Mg<sub>6</sub>CuZn (I4/mmm, no. 139); DFT (r2SCAN); reflectance (450 nm): 89 %; reflectance (550 nm): 88 %; reflectance (633 nm): 86 %; reflectance (650 nm): 86 %
Ca<sub>4</sub>Au<sub>3</sub> (R-3m, no. 166); DFT (r2SCAN); reflectance (450 nm): 36 %; reflectance (550 nm): 70 %; reflectance (633 nm): 78 %; reflectance (650 nm): 77 %
CeAcVN<sub>4</sub> (Cmcm, no. 63); DFT (r2SCAN); reflectance (450 nm): 39 %; reflectance (550 nm): 37 %; reflectance (633 nm): 39 %; reflectance (650 nm): 39 %
K<sub>2</sub>Ag<sub>2</sub>Te<sub>3</sub> (Cmcm, no. 63); r2SCAN+rVV10; reflectance (450 nm): 24 %; reflectance (550 nm): 25 %; reflectance (633 nm): 23 %; reflectance (650 nm): 23 %
rock-salt VN; DFT (r2SCAN); reflectance (450 nm): 41 %; reflectance (550 nm): 42 %; reflectance (633 nm): 47 %; reflectance (650 nm): 48 %
Y<sub>6</sub>SnP<sub>2</sub>Se<sub>3</sub> (C2/m, no. 12); DFT (r2SCAN); reflectance (450 nm): 27 %; reflectance (550 nm): 28 %; reflectance (633 nm): 30 %; reflectance (650 nm): 31 %
Ba2RuPdGa6 (R-3m); DFT (r2SCAN); reflectance (450 nm): 52 %; reflectance (550 nm): 51 %; reflectance (633 nm): 48 %; reflectance (650 nm): 48 %
LaRh<sub>4</sub>Cu (P-6m2, no. 187); DFT (r2SCAN); reflectance (450 nm): 60 %; reflectance (550 nm): 64 %; reflectance (633 nm): 66 %; reflectance (650 nm): 67 %
PtSbTe (Pmn21); r2SCAN+rVV10; reflectance (450 nm): 51 %; reflectance (550 nm): 48 %; reflectance (633 nm): 46 %; reflectance (650 nm): 45 %
Mn3Fe (Cmcm); DFT (r2SCAN); reflectance (450 nm): 56 %; reflectance (550 nm): 56 %; reflectance (633 nm): 57 %; reflectance (650 nm): 57 %
Mg4Pt2AgAu (R-3m); DFT (r2SCAN); reflectance (450 nm): 72 %; reflectance (550 nm): 75 %; reflectance (633 nm): 72 %; reflectance (650 nm): 74 %
Ca<sub>2</sub>Ir<sub>2</sub>Al (Immm, no. 71); DFT (r2SCAN); reflectance (450 nm): 40 %; reflectance (550 nm): 47 %; reflectance (633 nm): 50 %; reflectance (650 nm): 51 %
Sr<sub>6</sub>Sb<sub>3</sub>O<sub>2</sub> (I4/mmm, no. 139); r2SCAN+rVV10; reflectance (450 nm): 23 %; reflectance (550 nm): 19 %; reflectance (633 nm): 16 %; reflectance (650 nm): 16 %
Y<sub>3</sub>Ga<sub>2</sub>Si<sub>3</sub> (Cmcm, no. 63); DFT (r2SCAN); reflectance (450 nm): 47 %; reflectance (550 nm): 51 %; reflectance (633 nm): 51 %; reflectance (650 nm): 51 %
Ba<sub>2</sub>RhAgGa (P4/nmm, no. 129); DFT (r2SCAN); reflectance (450 nm): 34 %; reflectance (550 nm): 44 %; reflectance (633 nm): 46 %; reflectance (650 nm): 48 %
Nb<sub>4</sub>AuC<sub>2</sub>As (P-6m2, no. 187); DFT (r2SCAN); reflectance (450 nm): 51 %; reflectance (550 nm): 49 %; reflectance (633 nm): 55 %; reflectance (650 nm): 57 %
AgAu<sub>2</sub>Bi<sub>2</sub> (P4/mbm, no. 127); DFT (r2SCAN); reflectance (450 nm): 63 %; reflectance (550 nm): 68 %; reflectance (633 nm): 67 %; reflectance (650 nm): 67 %
Ba<sub>2</sub>PdGa<sub>5</sub> (Cmcm, no. 63); DFT (r2SCAN); reflectance (450 nm): 51 %; reflectance (550 nm): 54 %; reflectance (633 nm): 55 %; reflectance (650 nm): 55 %
Zr<sub>4</sub>NbAu<sub>3</sub> (P4/mmm, no. 123); DFT (r2SCAN); reflectance (450 nm): 42 %; reflectance (550 nm): 53 %; reflectance (633 nm): 59 %; reflectance (650 nm): 60 %
Pd<sub>6</sub>Au<sub>5</sub>Al (Immm, no. 71); DFT (r2SCAN); reflectance (450 nm): 54 %; reflectance (550 nm): 59 %; reflectance (633 nm): 63 %; reflectance (650 nm): 63 %
Ti2AgZn (P4/mmm); DFT (r2SCAN); reflectance (450 nm): 53 %; reflectance (550 nm): 51 %; reflectance (633 nm): 50 %; reflectance (650 nm): 50 %
ThRh<sub>2</sub>Si<sub>2</sub> (I4/mmm, no. 139); DFT (r2SCAN); reflectance (450 nm): 45 %; reflectance (550 nm): 48 %; reflectance (633 nm): 49 %; reflectance (650 nm): 49 %
LaIrGa4 (Cmcm); DFT (r2SCAN); reflectance (450 nm): 57 %; reflectance (550 nm): 58 %; reflectance (633 nm): 62 %; reflectance (650 nm): 62 %
Mg<sub>3</sub>ZrCd<sub>4</sub> (P4/mmm, no. 123); DFT (r2SCAN); reflectance (450 nm): 56 %; reflectance (550 nm): 59 %; reflectance (633 nm): 61 %; reflectance (650 nm): 62 %
Cu<sub>5</sub>Sn (F-43m, no. 216); DFT (r2SCAN); reflectance (450 nm): 63 %; reflectance (550 nm): 63 %; reflectance (633 nm): 70 %; reflectance (650 nm): 70 %
LaYAsTe (R3m, no. 160); r2SCAN+rVV10; reflectance (450 nm): 31 %; reflectance (550 nm): 27 %; reflectance (633 nm): 21 %; reflectance (650 nm): 19 %
La<sub>2</sub>Pt<sub>4</sub>CuAs<sub>3</sub> (P-4m2, no. 115); DFT (r2SCAN); reflectance (450 nm): 46 %; reflectance (550 nm): 45 %; reflectance (633 nm): 47 %; reflectance (650 nm): 47 %
Ni12Sn3Sb (P4/mmm); DFT (r2SCAN); reflectance (450 nm): 48 %; reflectance (550 nm): 63 %; reflectance (633 nm): 69 %; reflectance (650 nm): 70 %
HfAuSi (C2/m, no. 12); DFT (r2SCAN); reflectance (450 nm): 49 %; reflectance (550 nm): 52 %; reflectance (633 nm): 50 %; reflectance (650 nm): 50 %
L12 TiIr3 (Pm-3m); DFT (r2SCAN); reflectance (450 nm): 67 %; reflectance (550 nm): 61 %; reflectance (633 nm): 58 %; reflectance (650 nm): 56 %
Nb3Mo2Rh (Cmmm); DFT (r2SCAN); reflectance (450 nm): 59 %; reflectance (550 nm): 66 %; reflectance (633 nm): 70 %; reflectance (650 nm): 71 %
Ca<sub>2</sub>IrAl<sub>3</sub> (R-3m, no. 166); DFT (r2SCAN); reflectance (450 nm): 48 %; reflectance (550 nm): 55 %; reflectance (633 nm): 65 %; reflectance (650 nm): 64 %